ErAs [P63/mmc, No. 194] by DFT (r2SCAN) (remark: 4f moments left out) => magnetic moment 0.00 μB/atom
spinel MgTi2S4 [Fd-3m] by DFT (PBE) => magnetic moment 0.26 μB/atom
HfMn6Ir6 [Cmmm] by DFT (r2SCAN) => magnetic moment 0.00 μB/atom
C15 Ir2Ca by DFT (PBE) => magnetic moment 0.00 μB/atom